First-principles data

crystal; space group; case; theory; remark; result
beryllium selenide (BeSe); No. 10; -; r2SCANh; -; formation energy -0.4 eV atom⁻¹
CuGa2LiS6Si6Zn2; No. 12; -; r2SCAN+rVV10; -; net magnetization 0.0 Bohr magnetons per atom
manganese mononitride (MnN); No. 8; (010)-oriented surface; DFT (r2SCAN); -; r2SCAN-calculated hydrogen adsorption energy ΔE_H -0.77 eV
Al7FMnNb8O31; No. 8; (20-3)-oriented surface; DFT (r2SCAN); may be polar; surface energy σ 1.1 J m-2
Ru2SnTa; No. 139; (114)-oriented surface; DFT (r2SCAN); -; WF 4.0 eV
V4Mo3Tc; R-3m; -; DFT (r2SCAN); -; mean energy for a set of vacant lattice sites 3.61 eV
AsGeSn; No. 166; -; r2SCAN+rVV10; -; bulk modulus 50 GPa
AgO5TeV; No. 14; -; r2SCAN+rVV10; -; bulk modulus 58 GPa
AlRe2Si7W2; No. 44; -; DFT (r2SCAN); -; bulk modulus 234 GPa
Fe3Sn4; No. 12; -; DFT (r2SCAN); -; formation energy 0.1 eV atom⁻¹
AgF7Rh2; No. 74; (011)-oriented surface; DFT (r2SCAN); may be polar; surface energy σ 0.7 J m-2
Ba4C9Sr2; No. 12; -; DFT (r2SCAN); -; "shear modulus 24 GPa; elastic modulus (E) 62 GPa"